Formula & Symmetry & Case & Functional & Remark & Result \\
\hline
C54 TiSi2 & Fddd & In migration by the vacancy mechanism, path: the lowest for long-range travel along one line, on Ti's site, paired with a vacancy of Ti & PBEsol & not checked against measurements & activation energy for migration 4.13 eV \\
Mo2N & #141 & vacancy-mediated migration of ruthenium, occupying the Mo lattice site, associated with a missing Mo atom & RPBE on r2SCAN geometries & not checked against measurements; the host's order may not be its lowest; the perfect host can distort, which makes this less sure; the ideal crystal is unstable in this method; a lower path may be missing; activation energies built on it missed their lab check & migration energy in the (001) plane 2.50 eV; upper bound on the 3D migration barrier 2.51 eV; E_saddle,max (solute hops) − E_min (solute–vacancy pair) 2.19 eV \\
alpha-quartz SiO2 & P3221 & Zn migration by the interstitial mechanism, path: the lowest for long-range travel along one line, charge +2 & r²SCAN & not checked against measurements & activation energy for migration 0.07 eV; migration volume (positive if pressure raises the barrier) -2.1 Å^3; slope of migration energy vs. tensile biaxial strain in the (001) plane -1 meV/%; min. dE_m/dε over orientations (uniaxial stress ∥ [100], tensile ε > 0) -15 meV/%; maximum strain derivative of the migration barrier over orientations, uniaxial stress along [100] (tensile strain positive) 30 meV/% \\
diffusion of the Ni self-interstitial along the Σ5 (210)[001] symmetric tilt grain boundary in fluorite NiSi2 & - & - & PBEsol & not checked against measurements; a path might leave an antisite behind & migration barrier E_m, [001] direction 1.88 eV; migration barrier E_m, [1-20] direction 1.88 eV; lowest-direction migration energy relative to bulk 0.29 eV; migration barrier in the easiest direction minus the bulk's, plus the segregation energy -2.10 eV \\
InGaZnO4 & #10 & migration of the bromine interstitial, with its cations ordered, path: the lowest for long-range travel along one line, charge +1 & r²SCAN & not checked against measurements & activation energy for migration 1.19 eV \\
Ti5Si3 & #193 & titanium self-interstitial & r²SCAN & this method missed its lab check on diffusion in compounds; its lowest form is Ti on Si's site plus Si interstitial; uses lower magnetic states in which it wasn't relaxed & migration energy along the c axis 0.57 eV; Q∥c (formation plus migration), stoichiometric crystal at 300 °C 3.32 eV; migration energy along c, referenced to the lowest-energy metastable state on the migration path 0.37 eV \\
Si vacancy on Si-terminated W5Si3-type W5Si3(100) & - & most stable bulk-truncated termination & RPBE & the same calculation in r2SCAN missed its lab check on pure metals' adatoms; uses lower magnetic states in which it wasn't relaxed & hopping barrier along [001] 1.43 eV; E_a of diffusion ∥ [001], formation energy included, stoichiometric crystal at 300 °C 1.81 eV; migration energy barrier E_m along [001] with respect to the path's lowest metastable configuration 0.76 eV; migration energy E_m for motion across [001] 2.01 eV; activation energy for diffusion perpendicular to [001] (formation + migration), stoichiometric crystal at 300 °C 2.39 eV \\
Ta2N & #162 & vacancy-mediated migration of copper, occupying the Ta lattice site, associated with a missing Ta atom & r²SCAN & not checked against measurements; activation energies built on it missed their lab check & migration energy in the (001) plane 3.28 eV; upper bound on the 3D migration barrier 3.48 eV; E_saddle,max (solute hops) − E_min (solute–vacancy pair) 3.15 eV \\